DFT results

(Zn, Si) co-doped layered hexagonal AlN with 8.33% Zn and 8.33% Si on the cation sites, layers held flat, no applied stress, one SQS realization with cell contents Al40Zn4Si4N48
functional: r2SCAN+rVV10
ECN(Al): 4.6
average bond distance of Al to its bonded neighbors: 1.940 Å
ECN(Zn): 4.5
average bond distance of Zn to its bonded neighbors: 2.042 Å
ECN(Si): 4.6
average bond distance of Si to its bonded neighbors: 1.842 Å

BiAlO3 perovskite, R3c structure at its equilibrium lattice parameters
functional: r2SCAN+rVV10
remark: not checked against measurements
effective co-ordination number of aluminum: 5.9
largest deviation of Al from its ideal lattice site: 0.15 Å
largest deviation of O from its ideal lattice site: 0.22 Å

Al0.83Sc0.17N (wurtzite), Lu content 4.17% of cation sites, no applied stress, one SQS realization with cell contents Al38Sc8Lu2N48
functional: r2SCAN+rVV10
ECN(Al): 4.0
average bond distance of Al to its bonded neighbors: 1.902 Å
ECN(Lu): 4.0
average bond distance of Lu to its bonded neighbors: 2.135 Å
ECN(Sc): 4.0
average bond distance of Sc to its bonded neighbors: 2.067 Å

wurtzite-type AlN with In substituting 8.33% of the cations in c-axis-oriented columns, no external stress, supercell composition Al44In4N48
functional: r2SCAN+rVV10
ECN(Al): 4.0
average bond distance of Al to its bonded neighbors: 1.894 Å
ECN(In): 4.0
average bond distance of In to its bonded neighbors: 2.122 Å
ECN(N): 3.9
average bond distance of N to its bonded neighbors: 1.901 Å

wurtzite AlN co-doped with Zn (25% of cation sites) and Zr (25% of cation sites), no applied stress, one SQS realization with cell contents Al24Zn12Zr12N48
functional: r2SCAN+rVV10
ECN(Al): 3.9
average bond distance of Al to its bonded neighbors: 1.901 Å
ECN(Zn): 3.8
average bond distance of Zn to its bonded neighbors: 2.038 Å
ECN(Zr): 4.0
average bond distance of Zr to its bonded neighbors: 2.074 Å

wurtzite AlN co-doped with Sr (8.33% of cation sites) and Ge (8.33% of cation sites), no applied stress, one SQS realization with cell contents Al40Sr4Ge4N48
functional: r2SCAN+rVV10
ECN(Al): 3.9
average bond distance of Al to its bonded neighbors: 1.900 Å
ECN(Sr): 4.1
average bond distance of Sr to its bonded neighbors: 2.350 Å
ECN(Ge): 3.9
average bond distance of Ge to its bonded neighbors: 1.891 Å

sphalerite-type Al0.83Sc0.17N with Gd occupying 8.33% of the cation sublattice, no applied stress, one SQS realization with cell contents Al36Sc8Gd4N48
functional: r2SCAN+rVV10
ECN(Al): 4.0
average bond distance of Al to its bonded neighbors: 1.911 Å
ECN(Sc): 4.0
average bond distance of Sc to its bonded neighbors: 2.072 Å
ECN(Gd): 4.0
average bond distance of Gd to its bonded neighbors: 2.225 Å

wurtzite AlN co-doped with Ca (16.7% of cation sites) and Zr (16.7% of cation sites), no applied stress, one SQS realization with cell contents Al32Ca8Zr8N48
functional: r2SCAN+rVV10
ECN(Al): 3.9
average bond distance of Al to its bonded neighbors: 1.911 Å
ECN(Ca): 4.0
average bond distance of Ca to its bonded neighbors: 2.281 Å
ECN(Zr): 4.0
average bond distance of Zr to its bonded neighbors: 2.067 Å

(Mg, Ti) co-doped layered hexagonal Al0.67Sc0.33N with 8.33% Mg and 8.33% Ti on the cation sites, layers held flat, no applied stress, one SQS realization with cell contents Al24Sc16Ti4Mg4N48
functional: r2SCAN+rVV10
ECN(Al): 4.5
average bond distance of Al to its bonded neighbors: 1.977 Å
ECN(Sc): 4.9
average bond distance of Sc to its bonded neighbors: 2.116 Å
ECN(Ti): 4.8
average bond distance of Ti to its bonded neighbors: 2.002 Å

AlN:Er (50 cat%), layered hexagonal structure with the layers fixed flat, no applied stress, one SQS realization with cell contents Al24Er24N48
functional: r2SCAN+rVV10
ECN(Al): 3.8
average bond distance of Al to its bonded neighbors: 1.965 Å
ECN(Er): 4.7
average bond distance of Er to its bonded neighbors: 2.260 Å
ECN(N): 3.7
average bond distance of N to its bonded neighbors: 2.070 Å

wurtzite AlN co-doped with Zn (8.33% of cation sites) and Zr (8.33% of cation sites), (0001) film, biaxial strain ε = 0%, one quasi-random cation arrangement in an Al40Zn4Zr4N48 cell
functional: r2SCAN+rVV10
ECN(Al): 4.0
average bond distance of Al to its bonded neighbors: 1.895 Å
ECN(Zn): 3.9
average bond distance of Zn to its bonded neighbors: 2.036 Å
ECN(Zr): 4.0
average bond distance of Zr to its bonded neighbors: 2.056 Å

monoclinic (P21/c) HfO2 with Al on 6.25% of the cation sites and compensating vacancies on 1.56% of the O sites, clamped to the polar phase's (001) plane at +3% biaxial strain, in its own lowest orientation, one quasi-random Hf30Al2O63 cell
functional: r2SCAN+rVV10
ECN(Al): 5.0
average bond distance of Al to its bonded neighbors: 1.919 Å
ECN(Hf): 6.5
average bond distance of Hf to its bonded neighbors: 2.121 Å
ECN(O): 3.3
average bond distance of O to its bonded neighbors: 2.110 Å

sphalerite-type Al0.67Sc0.33N with In occupying 12.5% of the cation sublattice, no applied stress, one SQS realization with cell contents Al26Sc16In6N48
functional: r2SCAN+rVV10
ECN(Al): 4.0
average bond distance of Al to its bonded neighbors: 1.916 Å
ECN(Sc): 4.0
average bond distance of Sc to its bonded neighbors: 2.078 Å
ECN(In): 4.0
average bond distance of In to its bonded neighbors: 2.138 Å

zinc blende AlN with Mg on 8.33% of the cation sites and O on 8.33% of the anion sites, stress-free, one quasi-random Al44Mg4N44O4 cell
functional: r2SCAN+rVV10
ECN(Al): 4.0
average bond distance of Al to its bonded neighbors: 1.886 Å
ECN(Mg): 4.0
average bond distance of Mg to its bonded neighbors: 2.020 Å
ECN(N): 4.0
average bond distance of N to its bonded neighbors: 1.891 Å

wurtzite AlN with Lu on 33.3% of the cation sites, (0001) film at +3% biaxial strain, one quasi-random Al32Lu16N48 cell
functional: r2SCAN+rVV10
ECN(Al): 3.9
average bond distance of Al to its bonded neighbors: 1.938 Å
ECN(Lu): 4.2
average bond distance of Lu to its bonded neighbors: 2.201 Å
ECN(N): 3.6
average bond distance of N to its bonded neighbors: 1.988 Å

AlN:Lu (8.33 cat%), layered hexagonal structure with the layers fixed flat, epitaxially strained to the (0001) plane of the wurtzite phase at -3% biaxial strain, single Al44Lu4N48 SQS
functional: r2SCAN+rVV10
ECN(Al): 3.1
average bond distance of Al to its bonded neighbors: 1.757 Å
ECN(Lu): 4.1
average bond distance of Lu to its bonded neighbors: 2.055 Å
ECN(N): 3.0
average bond distance of N to its bonded neighbors: 1.763 Å